Crystal	Space group	Method	Remark	Result
SrTl	Pm-3m	DFT-PBEsol	-	C44 26.53 GPa; Poisson's ratio (Voigt–Reuss–Hill average) 0.254; longitudinal wave speed c<sub>L</sub> in a polycrystal 2.678 km/s; speed of sound (shear waves, polycrystal) 1.538 km/s; Debye temperature from elastic wave velocities 159.3 K
CsLiTe	#129	PET-OMAD-S (machine-learned potential)	-	C44 4.30 GPa; Poisson's ratio (Voigt–Reuss–Hill average) 0.288; longitudinal wave speed c<sub>L</sub> in a polycrystal 2.461 km/s; speed of sound (shear waves, polycrystal) 1.343 km/s; Debye temperature from elastic wave velocities 137.9 K
MoTiSi<sub>3</sub>C<sub>5</sub>	#156	PET-OMat-S (machine-learned potential)	-	C44 52.69 GPa; Poisson's ratio (Voigt–Reuss–Hill average) 0.308; longitudinal wave speed c<sub>L</sub> in a polycrystal 8.442 km/s; speed of sound (shear waves, polycrystal) 4.449 km/s; Debye temperature from elastic wave velocities 655.5 K
CaAl<sub>2</sub>P<sub>2</sub>	#166	DFT-PBEsol	-	C44 42.10 GPa; Poisson's ratio (Voigt–Reuss–Hill average) 0.234; longitudinal wave speed c<sub>L</sub> in a polycrystal 7.325 km/s; speed of sound (shear waves, polycrystal) 4.315 km/s; Debye temperature from elastic wave velocities 515.8 K
Pb<sub>3</sub>HgS<sub>4</sub>	#123	HISS	-	C44 19.77 GPa; Poisson's ratio (Voigt–Reuss–Hill average) 0.280; longitudinal wave speed c<sub>L</sub> in a polycrystal 3.515 km/s; speed of sound (shear waves, polycrystal) 1.943 km/s; Debye temperature from elastic wave velocities 220.0 K
InAlO<sub>3</sub>	#155	PET-MAD-S 1.6+D3(BJ) (machine-learned potential)	-	C44 92.70 GPa; Poisson's ratio (Voigt–Reuss–Hill average) 0.295; longitudinal wave speed c<sub>L</sub> in a polycrystal 7.565 km/s; speed of sound (shear waves, polycrystal) 4.078 km/s; Debye temperature from elastic wave velocities 619.9 K
YSbO<sub>4</sub>	#88	HISS	doubtful: the cell is unstable against strain in DFT	C44 45.73 GPa; Poisson's ratio (Voigt–Reuss–Hill average) 0.340; longitudinal wave speed c<sub>L</sub> in a polycrystal 6.050 km/s; speed of sound (shear waves, polycrystal) 2.982 km/s; Debye temperature from elastic wave velocities 431.2 K
B7N5P2	I-4m2	MACE-MPA-0 (machine-learned potential)	doubtful: it relaxed to a cell whose proportions differ from the given one's by over 8%	C44 198.9 GPa; Poisson's ratio (Voigt–Reuss–Hill average) 0.253; empirically estimated Vickers hardness 26.08 GPa; longitudinal wave speed c<sub>L</sub> in a polycrystal 12.49 km/s; speed of sound (shear waves, polycrystal) 7.181 km/s; Debye temperature from elastic wave velocities 1221 K
RbLi2CuSe2 (rubidium lithium copper selenide)	#107	DFT-PBEsol	-	C44 -3.15 GPa; median photon energy of the optical transitions 5.259 eV
CaLiYIn	F-43m	HSE12s+SOC	-	C44 39.39 GPa; Poisson's ratio (Voigt–Reuss–Hill average) 0.201; longitudinal wave speed c<sub>L</sub> in a polycrystal 4.532 km/s; speed of sound (shear waves, polycrystal) 2.774 km/s; Debye temperature from elastic wave velocities 302.7 K
IrRhCdIn	#216	LDA+SOC	-	C44 111.7 GPa; Poisson's ratio (Voigt–Reuss–Hill average) 0.340; longitudinal wave speed c<sub>L</sub> in a polycrystal 4.636 km/s; speed of sound (shear waves, polycrystal) 2.283 km/s; Debye temperature from elastic wave velocities 304.5 K
Rb<sub>2</sub>K<sub>2</sub>BeP<sub>2</sub>	#166	PET-OMAD-S (machine-learned potential)	-	C44 2.31 GPa; frequency of the highest optical mode at Γ in the computed cell 859.2 cm⁻¹; Poisson's ratio (Voigt–Reuss–Hill average) 0.350; longitudinal wave speed c<sub>L</sub> in a polycrystal 3.271 km/s; speed of sound (shear waves, polycrystal) 1.570 km/s; Debye temperature from elastic wave velocities 163.4 K
ScHfAu<sub>2</sub>	#225	PET-OMat-S (machine-learned potential)	-	C44 43.54 GPa; Poisson's ratio (Voigt–Reuss–Hill average) 0.382; longitudinal wave speed c<sub>L</sub> in a polycrystal 3.559 km/s; speed of sound (shear waves, polycrystal) 1.553 km/s; Debye temperature from elastic wave velocities 193.4 K
InGa4N2As3	R3m	PET-OMat-S (machine-learned potential)	-	C44 34.43 GPa; Poisson's ratio (Voigt–Reuss–Hill average) 0.282; empirically estimated Vickers hardness 5.745 GPa; longitudinal wave speed c<sub>L</sub> in a polycrystal 4.790 km/s; speed of sound (shear waves, polycrystal) 2.637 km/s; Debye temperature from elastic wave velocities 324.4 K
Rb<sub>3</sub>P	#194	MACE-MPA-0 (machine-learned potential)	-	C44 5.04 GPa; Poisson's ratio (Voigt–Reuss–Hill average) 0.298; longitudinal wave speed c<sub>L</sub> in a polycrystal 2.766 km/s; speed of sound (shear waves, polycrystal) 1.483 km/s; Debye temperature from elastic wave velocities 143.0 K
Sc<sub>2</sub>GaAlN<sub>4</sub>	#123	PET-OMat-S+D3(BJ) (machine-learned potential)	-	C44 157.7 GPa; Poisson's ratio (Voigt–Reuss–Hill average) 0.203; longitudinal wave speed c<sub>L</sub> in a polycrystal 9.203 km/s; speed of sound (shear waves, polycrystal) 5.618 km/s; Debye temperature from elastic wave velocities 850.4 K
TiNbMoPt	#216	DFT-PBEsol	-	C44 87.86 GPa; Poisson's ratio (Voigt–Reuss–Hill average) 0.338; longitudinal wave speed c<sub>L</sub> in a polycrystal 5.397 km/s; speed of sound (shear waves, polycrystal) 2.672 km/s; Debye temperature from elastic wave velocities 356.5 K
Ba2AgAs	R-3m	PET-OMat-S+D3(BJ) (machine-learned potential)	-	C44 17.17 GPa; Poisson's ratio (Voigt–Reuss–Hill average) 0.271; longitudinal wave speed c<sub>L</sub> in a polycrystal 2.778 km/s; speed of sound (shear waves, polycrystal) 1.557 km/s; Debye temperature from elastic wave velocities 152.0 K
Ta4NiAl	I422	EAM (force field)	-	C44 47.35 GPa; Poisson's ratio (Voigt–Reuss–Hill average) 0.356; longitudinal wave speed c<sub>L</sub> in a polycrystal 4.005 km/s; speed of sound (shear waves, polycrystal) 1.895 km/s; Debye temperature from elastic wave velocities 248.3 K
CaY2TiO6	R3	MACE-MPA-0 (machine-learned potential)	-	C44 55.09 GPa; Poisson's ratio (Voigt–Reuss–Hill average) 0.300; longitudinal wave speed c<sub>L</sub> in a polycrystal 6.704 km/s; speed of sound (shear waves, polycrystal) 3.586 km/s; Debye temperature from elastic wave velocities 499.5 K
NbPt3	P4/mmm	PET-OMAD-S (machine-learned potential)	-	C44 96.74 GPa; Poisson's ratio (Voigt–Reuss–Hill average) 0.340; longitudinal wave speed c<sub>L</sub> in a polycrystal 4.549 km/s; speed of sound (shear waves, polycrystal) 2.241 km/s; Debye temperature from elastic wave velocities 300.9 K
Cs<sub>2</sub>Pb<sub>2</sub>O<sub>3</sub>	#166	MACE-MPA-0 (machine-learned potential)	-	C44 6.62 GPa; Poisson's ratio (Voigt–Reuss–Hill average) 0.263; longitudinal wave speed c<sub>L</sub> in a polycrystal 2.616 km/s; speed of sound (shear waves, polycrystal) 1.484 km/s; Debye temperature from elastic wave velocities 158.7 K
HfLi<sub>2</sub>	#191	PET-MAD-S 1.6 (machine-learned potential)	-	C44 27.74 GPa; Poisson's ratio (Voigt–Reuss–Hill average) 0.287; longitudinal wave speed c<sub>L</sub> in a polycrystal 3.840 km/s; speed of sound (shear waves, polycrystal) 2.100 km/s; Debye temperature from elastic wave velocities 263.2 K
InAl<sub>3</sub>SbAs<sub>3</sub>	#156	PET-MAD-S 1.6 (machine-learned potential)	-	C44 26.30 GPa; Poisson's ratio (Voigt–Reuss–Hill average) 0.275; empirically estimated Vickers hardness 4.840 GPa; longitudinal wave speed c<sub>L</sub> in a polycrystal 4.872 km/s; speed of sound (shear waves, polycrystal) 2.712 km/s; Debye temperature from elastic wave velocities 304.2 K
Ru<sub>2</sub>GeZn	#123	PET-OMat-S (machine-learned potential)	-	C44 83.65 GPa; Poisson's ratio (Voigt–Reuss–Hill average) 0.313; longitudinal wave speed c<sub>L</sub> in a polycrystal 5.290 km/s; speed of sound (shear waves, polycrystal) 2.758 km/s; Debye temperature from elastic wave velocities 382.1 K
YNi3Au2	P6/mmm	SevenNet-l3i5 (machine-learned potential)	-	C44 39.95 GPa; Poisson's ratio (Voigt–Reuss–Hill average) 0.333; longitudinal wave speed c<sub>L</sub> in a polycrystal 4.203 km/s; speed of sound (shear waves, polycrystal) 2.103 km/s; Debye temperature from elastic wave velocities 275.8 K
ZrMn<sub>2</sub>As<sub>2</sub>	#139	MACE-MPA-0 (machine-learned potential)	doubtful: it relaxed to a cell whose proportions differ from the given one's by over 8%	C44 49.31 GPa; Poisson's ratio (Voigt–Reuss–Hill average) 0.361
TiNb5N6	P-62m	PET-OMat-S (machine-learned potential)	-	C44 150.0 GPa; Poisson's ratio (Voigt–Reuss–Hill average) 0.276; longitudinal wave speed c<sub>L</sub> in a polycrystal 8.264 km/s; speed of sound (shear waves, polycrystal) 4.595 km/s; Debye temperature from elastic wave velocities 690.8 K
Al<sub>3</sub>PAs<sub>2</sub>	#186	GFN1-xTB (tight binding)	-	C44 24.91 GPa; Poisson's ratio (Voigt–Reuss–Hill average) 0.303; empirically estimated Vickers hardness 4.688 GPa; longitudinal wave speed c<sub>L</sub> in a polycrystal 5.707 km/s; speed of sound (shear waves, polycrystal) 3.035 km/s; Debye temperature from elastic wave velocities 363.1 K
LaSiAl<sub>3</sub>	#107	PET-MAD-S 1.6 (machine-learned potential)	-	C44 31.55 GPa; Poisson's ratio (Voigt–Reuss–Hill average) 0.329; longitudinal wave speed c<sub>L</sub> in a polycrystal 5.585 km/s; speed of sound (shear waves, polycrystal) 2.823 km/s; Debye temperature from elastic wave velocities 347.6 K
Sc<sub>2</sub>GeSb	#166	MACE-MPA-0 (machine-learned potential)	-	C44 39.96 GPa; Poisson's ratio (Voigt–Reuss–Hill average) 0.376; longitudinal wave speed c<sub>L</sub> in a polycrystal 4.137 km/s; speed of sound (shear waves, polycrystal) 1.842 km/s; Debye temperature from elastic wave velocities 216.6 K
CuIn<sub>3</sub>P<sub>2</sub>S<sub>2</sub>	#115	DFT (LDA)	-	C44 38.43 GPa; Poisson's ratio (Voigt–Reuss–Hill average) 0.325; longitudinal wave speed c<sub>L</sub> in a polycrystal 4.812 km/s; speed of sound (shear waves, polycrystal) 2.452 km/s; Debye temperature from elastic wave velocities 288.7 K